According to harmonic transition-state theory on rev-vdW-DF2, *MoN(CO)2 → *MoN(CO) + *CO on β-Mo2N(001) (Mo/N-terminated) (remark: this method missed its lab check on barriers; the barrier may be far too high, as the path may not begin at the reactant's lowest pose; the saddle is mainly another motion than the bond's breaking) has a decadic logarithm of the forward rate coefficient in s⁻¹ at 200 °C of 6.1, a decadic logarithm of the forward rate coefficient in s⁻¹ at 300 °C of 7.2, a decadic logarithm of the forward rate coefficient in s⁻¹ at 400 °C of 8.0 and a log10 of the reverse rate coefficient in s⁻¹ per surface site at 300 °C, for unit coverages of the reacting species of 8.1.

According to harmonic transition-state theory on r2SCAN+rVV10//rev-vdW-DF2, CHOH(ads) → COH(ads) + H(ads) on the Ru(0001) surface (remark: the same calculation in rev-vdW-DF2 missed its lab check on barriers; the saddle is mainly another motion than the bond's breaking) has a decadic logarithm of the forward rate coefficient in s⁻¹ at 200 °C of 12.1, a decadic logarithm of the forward rate coefficient in s⁻¹ at 300 °C of 12.3, a decadic logarithm of the forward rate coefficient in s⁻¹ at 400 °C of 12.4 and a log10 of the reverse rate coefficient in s⁻¹ per surface site at 300 °C, for unit coverages of the reacting species of 1.8.

According to harmonic transition-state theory on optB88-vdW//rev-vdW-DF2, the reaction TaH2Cp2* → TaH2(Cp)* + (Cp)* on Si-terminated TaSi2(10-12) (remark: the same calculation in rev-vdW-DF2 missed its lab check on barriers; the barrier may be far too high, as the path may not begin at the reactant's lowest pose) has a decadic logarithm of the forward rate coefficient in s⁻¹ at 200 °C of 0.7, a decadic logarithm of the forward rate coefficient in s⁻¹ at 300 °C of 2.9 and a decadic logarithm of the forward rate coefficient in s⁻¹ at 400 °C of 4.4.

At the harmonic transition-state theory on r2SCAN+rVV10//rev-vdW-DF2 level, the reaction Co(Me-amd)* → Co(CH3NC(CH3)NCH2)* + H* on Co/Si-terminated CoSi(100) (Me-amd: N,N'-dimethylacetamidinate) (remark: the same calculation in rev-vdW-DF2 missed its lab check on barriers; the energy of spin polarization is rev-vdW-DF2's; the barrier may be too low, as DFT didn't follow the whole path; the slab's lower magnetic state isn't used) shows a decadic logarithm of the forward rate coefficient in s⁻¹ at 200 °C of 10.1, a decadic logarithm of the forward rate coefficient in s⁻¹ at 300 °C of 10.8 and a decadic logarithm of the forward rate coefficient in s⁻¹ at 400 °C of 11.3.

At the harmonic transition-state theory on rev-vdW-DF2 level, decomposition of adsorbed Al(CH3)2Cl to adsorbed Al(CH3)Cl and adsorbed CH3 on Al-terminated θ-CuAl2(001) (remark: this method missed its lab check on barriers) shows a decadic logarithm of the forward rate coefficient in s⁻¹ at 200 °C of 8.2, a decadic logarithm of the forward rate coefficient in s⁻¹ at 300 °C of 8.8, a decadic logarithm of the forward rate coefficient in s⁻¹ at 400 °C of 9.3, a log10 of the reverse rate coefficient in s⁻¹ per surface site at 300 °C, for unit coverages of the reacting species of 8.0 and a log₁₀ of the surface reaction probability per collision from the gas phase at 300 °C of 0.0.

At the harmonic transition-state theory on optB88-vdW//rev-vdW-DF2 level, the reaction PhMe* + O* → cyclo[C(CH2)CHCHCHCHCH]* + OH* on Mo(110) (remark: the same calculation in rev-vdW-DF2 missed its lab check on barriers) shows a log10 of the forward rate constant in s⁻¹ at 200 °C, per site at unit coverages of 0.3, a log10 of the forward rate constant in s⁻¹ at 300 °C, per site at unit coverages of 2.4, a log10 of the forward rate constant in s⁻¹ at 400 °C, per site at unit coverages of 3.9 and a log10 of the reverse rate coefficient in s⁻¹ per surface site at 300 °C, for unit coverages of the reacting species of 6.4.

At the harmonic transition-state theory on rev-vdW-DF2 level, CH2NC* dissociation to CH2* + CN* over the Ru/Si-terminated CsCl-type RuSi(110) slab (remark: this method missed its lab check on barriers) shows a decadic logarithm of the forward rate coefficient in s⁻¹ at 200 °C of 3.9, a decadic logarithm of the forward rate coefficient in s⁻¹ at 300 °C of 5.6, a decadic logarithm of the forward rate coefficient in s⁻¹ at 400 °C of 6.8 and a log10 of the reverse rate coefficient in s⁻¹ per surface site at 300 °C, for unit coverages of the reacting species of 6.9.

According to harmonic transition-state theory on optB88-vdW//rev-vdW-DF2, the reaction (Cp)* → cyclo[CCHCHCHCH]* + H* on Si-terminated PtSi(011) (axes b < a < c) (remark: the same calculation in rev-vdW-DF2 missed its lab check on barriers; no saddle, as the path falls straight to the products) has a decadic logarithm of the forward rate coefficient in s⁻¹ at 200 °C of 0.5, a decadic logarithm of the forward rate coefficient in s⁻¹ at 300 °C of 2.8, a decadic logarithm of the forward rate coefficient in s⁻¹ at 400 °C of 4.5 and a log10 of the reverse rate coefficient in s⁻¹ per surface site at 300 °C, for unit coverages of the reacting species of -0.1.

At the harmonic transition-state theory on rev-vdW-DF2 level, the reaction TiCpCl3* + H* → TiCl3* + CpH* on Al-terminated γ-TiAl(110) (remark: this method missed its lab check on barriers; the path may rise further; only an estimate, as no saddle converged) shows a log10 of the forward rate constant in s⁻¹ at 200 °C, per site at unit coverages of 2.5, a log10 of the forward rate constant in s⁻¹ at 300 °C, per site at unit coverages of 4.2, a log10 of the forward rate constant in s⁻¹ at 400 °C, per site at unit coverages of 5.3 and a log10 of the reverse rate coefficient in s⁻¹ per surface site at 300 °C, for unit coverages of the reacting species of 7.3.

According to harmonic transition-state theory on rev-vdW-DF2, the reaction CH3OH* → CH3O* + H* on Ni-terminated δ-Ni2Si(100) (axes b < a < c) (remark: this method missed its lab check on barriers) has a decadic logarithm of the forward rate coefficient in s⁻¹ at 200 °C of 4.6, a decadic logarithm of the forward rate coefficient in s⁻¹ at 300 °C of 5.9, a decadic logarithm of the forward rate coefficient in s⁻¹ at 400 °C of 6.9, a log10 of the reverse rate coefficient in s⁻¹ per surface site at 300 °C, for unit coverages of the reacting species of 3.0 and a log₁₀ of the surface reaction probability per collision from the gas phase at 300 °C of -3.3.

At the harmonic transition-state theory on r2SCAN+rVV10//rev-vdW-DF2 level, the reaction C2H6* → C2H5* + H* on Si-terminated ZrSi2(021) (axes c < a < b) (remark: the same calculation in rev-vdW-DF2 missed its lab check on barriers; the barrier may be too low, as DFT didn't follow the whole path) shows a decadic logarithm of the forward rate coefficient in s⁻¹ at 200 °C of -1.1, a decadic logarithm of the forward rate coefficient in s⁻¹ at 300 °C of 1.0, a decadic logarithm of the forward rate coefficient in s⁻¹ at 400 °C of 2.4, a log10 of the reverse rate coefficient in s⁻¹ per surface site at 300 °C, for unit coverages of the reacting species of -6.0 and a log₁₀ of the surface reaction probability per collision from the gas phase at 300 °C of -11.2.

At the harmonic transition-state theory on r2SCAN+rVV10//rev-vdW-DF2 level, the surface reaction cyclo[CCH(O)CHCHCHCH](ads) → cyclo[CCCH(O)CHCHCH](ads) + H(ads) on Rh(211) (remark: the same calculation in rev-vdW-DF2 missed its lab check on barriers; the slab's lower magnetic state isn't used) shows a decadic logarithm of the forward rate coefficient in s⁻¹ at 200 °C of 7.9, a decadic logarithm of the forward rate coefficient in s⁻¹ at 300 °C of 8.8, a decadic logarithm of the forward rate coefficient in s⁻¹ at 400 °C of 9.5 and a log10 of the reverse rate coefficient in s⁻¹ per surface site at 300 °C, for unit coverages of the reacting species of 6.0.